| compound | symmetry | functional | other spins edge below the valence band top [eV] | other spins edge above the conduction band bottom [eV] |
|---|---|---|---|---|
| trigonal Ce2O2S | P-3m1, #164 | DFT (r2SCAN) | 2.83 | 0.45 |
| monoclinic F7SiYb | P21, #4 | DFT (r2SCAN) | 0.90 | 6.46 |
| monoclinic F6MoRbTl2 | P21/c, #14 | r²SCAN+U | 1.79 | 0.09 |
| triclinic C34H28CoN4O10 | P-1, #2 | r²SCAN+rVV10 | 0.25 | 0.00 |
| triclinic Fe2Li2O11Si4 | P-1, #2 | r²SCAN+U | 1.16 | 0.11 |
| Cs2EuNb6Br18 | R-3 | r²SCAN+rVV10 | 1.11 | 0.02 |
| monoclinic C12H9Cl2CuN3S | Cc, #9 | r²SCAN+rVV10 | 0.02 | 0.96 |
| rhombohedral CrNb3O24P6 | R3, #146 | r²SCAN+U | 0.80 | 0.01 |
| tetragonal F5NaOPuRb2 | I4mm, #107 | r²SCAN+U | 1.29 | 1.32 |
| LaCrTiO6 | P-31c | r²SCAN+U | 0.70 | 1.13 |
| monoclinic NpO10P2Ra2 | C2/m, #12 | r²SCAN+U | 0.03 | 0.42 |
| Cs3GdV2O8 | P-3m1 | DFT (r2SCAN) | 0.06 | 0.11 |
| triclinic Al8FO27Ta6 | P1, #1 | DFT (r2SCAN) | 0.04 | 4.35 |
| tetragonal Cs3F8W | I-42m, #121 | r²SCAN+U | 2.39 | 0.20 |
| monoclinic LiCm(CO3)2 | C2/c, #15 | DFT (r2SCAN) | 0.61 | 1.09 |
| tetragonal LiO2Yb | I41/amd, #141 | DFT (r2SCAN) | 0.53 | 3.56 |
| EuCO2Cl | C2/m | DFT (r2SCAN) | 3.37 | 0.10 |
| RbNiSbF6 | P3 | r²SCAN+U | 0.06 | 0.63 |
| triclinic Ca2O7U2 | P-1, #2 | r²SCAN+U | 1.26 | 0.52 |
| trigonal Cl6InTlU | P-31c, #163 | r²SCAN+U | 0.52 | 0.92 |
| monoclinic CrMg2O6W | P21/c, #14 | r²SCAN+U | 2.41 | 0.59 |
| monoclinic BaDyFe4O7 | P21, #4 | r²SCAN+U | 0.08 | 0.17 |
| triclinic C8H5CuN7O2 | P-1, #2 | r²SCAN+rVV10 | 0.00 | 0.94 |
| tetragonal FeMgO4Ti | P41, #76 | r²SCAN+U | 0.79 | 0.40 |
| monoclinic AsO5PuTl | C2/c, #15 | r²SCAN+U | 0.56 | 1.45 |
| LiCd2MoF8 | Cmmm | r²SCAN+U | 2.31 | 0.15 |
| orthorhombic CaNa2O9P2V | Pnma, #62 | r²SCAN+U | 1.09 | 0.77 |
| CsYMnCl6 | P312 | r²SCAN+U+rVV10 | 1.06 | 0.05 |
| monoclinic Br4NpTl | C2/c, #15 | r²SCAN+rVV10 | 1.38 | 0.76 |
| monoclinic BaCuNa2O8V2 | C2/c, #15 | r²SCAN+U | 0.22 | 1.58 |
| Rb3Ca2UO6 | C2/m | r²SCAN+U | 1.38 | 0.14 |
| monoclinic Cl6K2Pu | C2/m, #12 | r²SCAN+U | 0.52 | 1.11 |